First-principles data

Aluminum at the tin position in Er₃CuSnS₇ in P6₃ (at the allowed chemical potentials that minimize its formation energy) was studied in r2SCAN with HSE06 band edges (remark: further charges may be stable), where its formation energy with Fermi level at valence band top (charge 0) equals 0.87 eV and its formation energy with Fermi level at valence band top (charge -1) equals 1.32 eV.
Ca vacancy in CaGa2P2 in P63/mmc (in the growth that favours it most) was studied in r2SCAN with HSE06 band edges (remark: further charges may be stable), where its formation energy with Fermi level in mid gap equals -0.04 eV.
Silicon at the phosphorus position in Ca₅Al₂P₆ in Pbam (Wyck. 4h, x/a = 0.01, y/b = 0.41, z/c = 0.5) was studied in r2SCAN with HSE06 band edges, where its zero phonon line (hole capture at charge -1) equals 0.69 eV, its relaxation energy (hole capture at charge -1) equals 0.22 eV, its mean phonon energy (hole capture at charge -1) equals 37 meV, its lower bound on the Huang Rhys factor (hole capture at charge -1) equals 6.0, its classical barrier to nonradiative capture (hole capture at charge -1) equals 0.24 eV and its emission peak if radiative (hole capture at charge -1) equals 0.46 eV.
Within r²SCAN, hexagonal La₂O₂S is found to have an energy above hull of 0.0 meV/atom, a cohesive energy of 6.76 eV/atom and a density of 5.72 g/cm³. In the lab, La2O2S (P-3m1) shows a density of 5.81 g/cm³ (hexagonal).
The (210) surface plane of MnFeO(BO₃) in Pnma (top layer 3 O, then O, from the bulk band edges) was studied in r2SCAN+U, where its electron affinity equals 4.3 eV.
Within r2SCAN with HSE06 band edges, In vacancy in bixbyite In2O3 in Ia-3 (site 24d at 0.28 0 0.25) (remark: further charges may be stable) is found to have a transition level above valence band (0/-1) of 1.95 eV, a transition level below conduction band (0/-1) of 0.64 eV, a transition level above valence band (-1/-2) of 2.05 eV, a transition level below conduction band (-1/-2) of 0.55 eV, a transition level above valence band (-2/-3) of 2.07 eV and a transition level below conduction band (-2/-3) of 0.52 eV.
Within r2SCAN+rVV10, anti-Th3P4-type Yb₄As₃(100) (top layer As, then 2 Yb) is found to have a work function of 4.1 eV.
Within DD-RSH-CAM, a hydrogen interstitial in IrPS in P2₁3 is found to have a transition level above valence band (+1/-1) of 1.73 eV and a transition level below conduction band (+1/-1) of 0.79 eV.
Aluminum at the magnesium position in MgCdO₂ in R3m was studied in HSE06, where its transition level above valence band (+1/0) equals 2.11 eV and its transition level below conduction band (+1/0) equals 0.06 eV.
Within r2SCAN+rVV10 with HSE06 band edges, Te on Zn's site in CdZnTe2 in I-42d is found to have a unpaired electrons (charge +2) of 0.00, a unpaired electrons (charge +1) of 1, a unpaired electrons (charge 0) of 0.00, a unpaired electrons (charge -1) of 1 and a unpaired electrons (charge -2) of 0.00.
Within r2SCAN+U, the (10-10) surface of CsNiF3 in R-3m (ending in 0.5 Cs (out of Cs3Ni3F) over half a plane of F, 0.5 F (out of 2 F), half a plane of F, CsNi1.5 (out of Cs3Ni3F), F, half a plane of F, 1.5 F (out of 2 F), 2 F, half a plane of F, Cs2Ni3F0.5 (out of Cs3Ni3F) and F, from the bulk band edges) is found to have an ionization potential of 6.5 eV.
Within r2SCAN+rVV10, Tm₂(C₂O₄)₃·6H₂O(11̄0) in P1̄ (top layer 3 H, then OH₂ (out of O₃H₂), H, 2 O, 2 O (out of O₃H₂) and C) (remark: 4f levels left out) is found to have a calculated gap at face of 3.87 eV.